Computed values

With optB88-vdW, we obtain for Ta3Si5C8 [Pm, monoclinic] an electronic density of states near the Fermi level (within about 0.4 eV) of 0.334 states/eV per atom.

With r2SCAN meta-GGA, we obtain for an Au-on-Pd substitution (AuPd) (12-fold site) in Pd7SnP2 [Fmmm, orthorhombic] (1 in 21) an electronic density of states near the Fermi level (within about 0.4 eV) of 0.431 states/eV per atom.

Calculations on CuIrRu8Ni6 [C2/m, monoclinic] with DFT-LDA yield an electronic density of states near the Fermi level (within about 0.4 eV) of 1.357 states/eV per atom.

With DFT (PBEsol), we obtain for Y3Pd3Zn2Cd [Amm2, orthorhombic] an electronic density of states near the Fermi level (within about 0.4 eV) of 0.659 states/eV per atom and an energy relative to the composition-weighted average of YPdZn and YPdCd in their P-62m forms of 1.429 meV per atom.

With HSE06 hybrid DFT, we obtain for a neutral Pt antisite on the Pd site (PtPd) (site 1 of 2) in CrPtPd6 [P4/mmm, tetragonal] (32-atom cell) an electronic density of states near the Fermi level (within about 0.4 eV) of 0.721 states/eV per atom, a spin polarization ratio near the Fermi energy of 55.32 % and a largest on-site spin moment of 3.696 μB.

With HSE06 hybrid DFT, we obtain for La2Cu2Ga [C2/m, monoclinic] an electronic density of states near the Fermi level (within about 0.4 eV) of 0.687 states/eV per atom.

Calculations on Ca2ZrPd9 [P4/mmm, tetragonal] with HSE06 hybrid DFT yield an electronic density of states near the Fermi level (within about 0.4 eV) of 0.323 states/eV per atom.

With vdW-DF3-opt2, we obtain for YZn2Al2 [I4/mmm, tetragonal] an electronic density of states near the Fermi level (within about 0.4 eV) of 0.286 states/eV per atom.

With revTPSS, we obtain for the neutral H interstitial (H_i) in YbPd2Si2 [I4/mmm, tetragonal] (25-atom cell) an electronic density of states near the Fermi level (within about 0.4 eV) of 0.484 states/eV per atom.

Calculations on a Ba-on-Ca substitution (BaCa) in CaLaPd5P2 [P4/mmm, tetragonal] (1 in 4) with r²SCAN+SOC yield an electronic density of states near the Fermi level (within about 0.4 eV) of 0.257 states/eV per atom.

Calculations on CaLa2In9 [P4/mmm] with HSE06 hybrid DFT yield an electronic density of states near the Fermi level (within about 0.4 eV) of 0.431 states/eV per atom.

With optPBE-vdW, we obtain for a Ga-on-Zn substitution (GaZn) in Ca2MgZnBi4 [C2, monoclinic] (1 in 4) an electronic density of states near the Fermi level (within about 0.4 eV) of 0.239 states/eV per atom.

With DFT (PBEsol), we obtain for Zn substituting for Cu (6-fold site) in ScCu5 [P6/mmm] (1 in 30) an electronic density of states near the Fermi level (within about 0.4 eV) of 0.579 states/eV per atom.

Calculations on a Co-on-Fe substitution (CoFe) (6-fold site) in Fe7Al4Ge6 [Im-3m, cubic] (1 in 14) with DFT (PBEsol) yield an electronic density of states near the Fermi level (within about 0.4 eV) of 0.601 states/eV per atom, a spin polarization ratio near the Fermi energy of -63.85 %, a M_tot per cell of 16.16 μB and a largest on-site spin moment of 1.521 μB.

With DFT-LDA, we obtain for a neutral Zn vacancy in Sc4IrCu2Zn [R-3m] (32-atom cell) an electronic density of states near the Fermi level (within about 0.4 eV) of 0.761 states/eV per atom.

With HSE06 hybrid DFT, we obtain for Co3PtNi3 [P63/m, hexagonal] an electronic density of states near the Fermi level (within about 0.4 eV) of 0.373 states/eV per atom, a spin polarization ratio near the Fermi energy of -39.27 % and a largest on-site spin moment of 2.235 μB.

With BLYP, we obtain for a neutral Zn antisite on the Rh site (ZnRh) in La2Rh3Zn [R-3m, rhombohedral] (24-atom cell) an electronic density of states near the Fermi level (within about 0.4 eV) of 0.473 states/eV per atom.

Calculations on a neutral Sn vacancy in SrAg6Sn2 [P4/mmm] (36-atom cell) with BEEF-vdW yield an electronic density of states near the Fermi level (within about 0.4 eV) of 0.353 states/eV per atom.

With rev-vdW-DF2, we obtain for CaBSi [P-6m2, hexagonal] an electronic density of states near the Fermi level (within about 0.4 eV) of 0.316 states/eV per atom.

Calculations on a neutral Si vacancy (VSi) (4-fold site) in Ca2Ni4InSi3 [P-4m2, tetragonal] (30-atom cell) with HSE06 hybrid DFT yield an electronic density of states near the Fermi level (within about 0.4 eV) of 0.419 states/eV per atom.

Calculations on a neutral Mn antisite on the Y site in YMnCo₄ [F-43m, #216] (cell size N_atoms = 24) with optPBE-vdW yield an electronic density of states near the Fermi level (within about 0.4 eV) of 1.127 states/eV per atom, a spin polarization ratio near the Fermi energy of -56.54 %, a M_tot per cell of 41.8 μB and a largest on-site spin moment of 3.623 μB.

With HSE06 hybrid DFT, we obtain for Ca2FeWO6 [R3, rhombohedral] an electronic density of states near the Fermi level (within about 0.4 eV) of 0.000 states/eV per atom and a largest on-site spin moment of 3.592 μB.

Calculations on Au3Ag2In [Pmmn] with r2SCAN meta-GGA yield an electronic density of states near the Fermi level (within about 0.4 eV) of 0.265 states/eV per atom.

Calculations on a neutral Al antisite on the Pt site (AlPt) in PtNi3Al4 [I4/mmm, tetragonal] (32-atom cell) with r2SCAN meta-GGA yield an electronic density of states near the Fermi level (within about 0.4 eV) of 0.371 states/eV per atom.

With optB88-vdW, we obtain for a Mo-on-Cr substitution (MoCr) in L12 CrNi3 (1 in 8) an electronic density of states near the Fermi level (within about 0.4 eV) of 1.175 states/eV per atom, a spin polarization ratio near the Fermi energy of 62.86 %, a M_tot per cell of 16.8 μB and a largest on-site spin moment of 2.357 μB.

With HISS, we obtain for a neutral Mo-on-Nb antisite in TiNbMo6 [P4/mmm] (32-atom cell) an electronic density of states near the Fermi level (within about 0.4 eV) of 0.484 states/eV per atom.

With DFT-LDA, we obtain for a neutral Ge vacancy (VGe) (next to 3 Ge and 1 Si) in Ge3Si2C [P3m1, trigonal] (24-atom cell) (remark: doubtful) an electronic density of states near the Fermi level (within about 0.4 eV) of 0.260 states/eV per atom.

Calculations on A15 Nb3Al [Pm-3n, cubic] with GAM yield an electronic density of states near the Fermi level (within about 0.4 eV) of 1.309 states/eV per atom.

Calculations on Sn3Ge3Si8 [P1] with DFT (PBEsol) yield an electronic density of states near the Fermi level (within about 0.4 eV) of 0.076 states/eV per atom.

Calculations on a neutral Co vacancy (VCo) in Sc2CoGa [Fm-3m, cubic] (32-atom cell) with HSEsol (remark: not the ground state) yield an electronic density of states near the Fermi level (within about 0.4 eV) of 0.372 states/eV per atom, a spin polarization ratio near the Fermi energy of 5.37 %, a M_tot per cell of 9.06 μB and a largest on-site spin moment of 1.894 μB.

Calculations on BaRhIrSn2 [P4/nmm, tetragonal] with rVV10 yield an electronic density of states near the Fermi level (within about 0.4 eV) of 0.681 states/eV per atom.

With DFT (PBEsol), we obtain for Zr2VAl3 [R-3m] an electronic density of states near the Fermi level (within about 0.4 eV) of 0.900 states/eV per atom.